{"compound": "CCl2Lu2", "space_group": "R-3m, rhombohedral", "method": "DD-r²SCANH with spin-orbit coupling", "excess of the least direct gap over the band gap by DD-r2SCANH [eV]": 0.13}
{"compound": "BiRbSe2", "space_group": "R-3m, rhombohedral", "method": "DD-r²SCANH with spin-orbit coupling", "excess of the least direct gap over the band gap by DD-r2SCANH [eV]": 0.34}
{"compound": "ordered FeSe0.5S1.5", "space_group": "P21, monoclinic", "method": "DD-r²SCANH with spin-orbit coupling", "excess of the least direct gap over the band gap by DD-r2SCANH [eV]": 0.00}
{"compound": "K5Se3", "space_group": "I4/m, tetragonal", "method": "DD-r²SCANH with spin-orbit coupling", "excess of the least direct gap over the band gap by DD-r2SCANH [eV]": 0.11}
{"compound": "CaGe(PO4)2", "space_group": "C2/c", "method": "DD-r²SCANH with spin-orbit coupling", "excess of the least direct gap over the band gap by DD-r2SCANH [eV]": 0.28}
{"compound": "F6PdTl2", "space_group": "Fm-3m, cubic", "method": "DD-r²SCANH with spin-orbit coupling", "excess of the least direct gap over the band gap by DD-r2SCANH [eV]": 0.00}
{"compound": "muriate of potash", "method": "DD-r²SCANH", "excess of the least direct gap over the band gap by DD-r2SCANH [eV]": 0.00}
{"compound": "Cl4Cs2I2Pd", "space_group": "I4/mmm, tetragonal", "method": "DD-r²SCANH with spin-orbit coupling", "excess of the least direct gap over the band gap by DD-r2SCANH [eV]": 0.30}
{"compound": "Lu4O11Ta2", "space_group": "Cm, monoclinic", "method": "DD-r²SCANH with spin-orbit coupling", "excess of the least direct gap over the band gap by DD-r2SCANH [eV]": 0.07}
{"compound": "calcium zirconium borate", "space_group": "P63/m, hexagonal", "method": "DD-r²SCANH with spin-orbit coupling", "excess of the least direct gap over the band gap by DD-r2SCANH [eV]": 0.00}
{"compound": "O4Pb2Te", "space_group": "C2/m, monoclinic", "method": "DD-r²SCANH with spin-orbit coupling", "excess of the least direct gap over the band gap by DD-r2SCANH [eV]": 0.18}
{"compound": "alpha-magnesium dihydride", "method": "DD-r²SCANH", "excess of the least direct gap over the band gap by DD-r2SCANH [eV]": 0.97}
{"compound": "LiAuCl2", "space_group": "P42/mcm", "method": "DD-r²SCANH with spin-orbit coupling", "excess of the least direct gap over the band gap by DD-r2SCANH [eV]": 0.31}
{"compound": "rhombohedral barium titanium oxide", "space_group": "R3m, rhombohedral", "method": "DD-r²SCANH with spin-orbit coupling", "excess of the least direct gap over the band gap by DD-r2SCANH [eV]": 0.31}
{"compound": "CsAuO2", "space_group": "Im-3m", "method": "DD-r²SCANH with spin-orbit coupling", "excess of the least direct gap over the band gap by DD-r2SCANH [eV]": 0.00}
{"compound": "Ba4OP2", "space_group": "Cmce, orthorhombic", "method": "DD-r²SCANH with spin-orbit coupling", "excess of the least direct gap over the band gap by DD-r2SCANH [eV]": 0.00}
{"compound": "lithium tetraselenophosphate", "space_group": "P-43m, cubic", "method": "DD-r²SCANH with spin-orbit coupling", "excess of the least direct gap over the band gap by DD-r2SCANH [eV]": 0.05}
{"compound": "raspite (lead(II) tungstate)", "method": "DD-r²SCANH with spin-orbit coupling", "excess of the least direct gap over the band gap by DD-r2SCANH [eV]": 0.03}
{"compound": "BLiO6Si2", "space_group": "P1, triclinic", "method": "DD-r²SCANH", "excess of the least direct gap over the band gap by DD-r2SCANH [eV]": 0.11}
{"compound": "B2CNaO5", "space_group": "P1, triclinic", "method": "DD-r²SCANH", "excess of the least direct gap over the band gap by DD-r2SCANH [eV]": 0.08}
{"compound": "BBe2FO3", "space_group": "R-3c, rhombohedral", "method": "DD-r²SCANH", "excess of the least direct gap over the band gap by DD-r2SCANH [eV]": 0.00}
{"compound": "P3RbZn4", "space_group": "P4/mmm, tetragonal", "method": "DD-r²SCANH with spin-orbit coupling", "excess of the least direct gap over the band gap by DD-r2SCANH [eV]": 0.00}
{"compound": "Hg2Nb2O7 pyrochlore", "method": "DD-r²SCANH with spin-orbit coupling", "excess of the least direct gap over the band gap by DD-r2SCANH [eV]": 0.61}
{"compound": "rocksalt silver(I) chloride", "space_group": "Fm-3m, cubic", "method": "DD-r²SCANH with spin-orbit coupling", "excess of the least direct gap over the band gap by DD-r2SCANH [eV]": 2.15}